Simulation summary

α-CuAlCl$_4$ by r²SCAN → total magnetic moment per atom 0.00 μB/atom
BaRh$_2$B$_2$ (#139) by r²SCAN → total magnetic moment per atom 0.00 μB/atom
NaMn2(PO4)(P2O7) (C2/c) by r²SCAN → total magnetic moment per atom 0.00 μB/atom
CoNbO$_4$ (#12) by r2SCAN+rVV10 → total magnetic moment per atom 0.00 μB/atom
Chevrel-phase Mo$_3$Se$_4$ by r²SCAN → total magnetic moment per atom 0.00 μB/atom
CaMg$_4$Zn$_2$ (#136) by r²SCAN → total magnetic moment per atom 0.00 μB/atom
Pa$_5$Zn (#12) by r²SCAN → total magnetic moment per atom 0.00 μB/atom
Sc$_3$Te$_4$ (#160) by vdW-DF-cx → total magnetic moment per atom 0.00 μB/atom
Ba2CaSn2N2 (P21/m) by r²SCAN → total magnetic moment per atom 0.00 μB/atom
La$_3$GaO (#221) by r²SCAN → total magnetic moment per atom 0.00 μB/atom
LaIn$_4$ (#74) by r²SCAN → total magnetic moment per atom 0.00 μB/atom
ordered ZnTe$_{0.75}$S$_{0.25}$ (#160) by r²SCAN → total magnetic moment per atom 0.00 μB/atom
Sc6Sb5Te (P4/mmm) by r²SCAN → total magnetic moment per atom 0.00 μB/atom
ordered Zr$_{0.25}$Ti$_{0.75}$N (#221) by r²SCAN → total magnetic moment per atom 0.00 μB/atom
RhSnS (#14) by r2SCAN+rVV10 → total magnetic moment per atom 0.00 μB/atom
CdBe2Se3 (Fdd2) by r2SCAN+rVV10 → total magnetic moment per atom 0.00 μB/atom
AgCdGaTe$_3$ (#20) by HSE → total magnetic moment per atom 0.00 μB/atom
CaAuIn$_2$ (#63) by optB86b-vdW → total magnetic moment per atom 0.00 μB/atom
Ti$_4$Zn$_3$Al (#47) by r²SCAN → total magnetic moment per atom 0.00 μB/atom
Ba$_7$SiN$_6$ (#60) by r²SCAN → total magnetic moment per atom 0.00 μB/atom
Pm2SiO4Se (Pbcm) by r²SCAN (remark: 4f moments left out) → total magnetic moment per atom 0.00 μB/atom
CuCo$_4$InS$_8$ (#216) by r²SCAN → total magnetic moment per atom 0.00 μB/atom
Sr2Au3Zn2 (Cmcm) by r²SCAN → total magnetic moment per atom 0.00 μB/atom
Zn$_2$SnS$_4$ (#121) by r²SCAN → total magnetic moment per atom 0.00 μB/atom
PrCuCd (P-62m) by r²SCAN (remark: 4f moments left out) → total magnetic moment per atom 0.00 μB/atom
ordered Hg$_{0.2}$Zn$_{0.8}$Se (#160) by r2SCAN+rVV10 → total magnetic moment per atom 0.00 μB/atom
Ag2CuPO4 (P1) by HSE → total magnetic moment per atom 0.00 μB/atom
RbPrTe$_4$ (#125) by r²SCAN (remark: 4f moments left out) → total magnetic moment per atom 0.00 μB/atom
ScPtGe (Pnma) by r2SCAN+rVV10 → total magnetic moment per atom 0.00 μB/atom
Ga3SiCN3 (P3m1) by r2SCAN+rVV10 → total magnetic moment per atom 0.00 μB/atom
Pb$_4$La$_2$O$_7$ (#2) by HSE → total magnetic moment per atom 0.00 μB/atom
Cs2MgInBr6 (Fm-3m) by r2SCAN+rVV10 → total magnetic moment per atom 0.00 μB/atom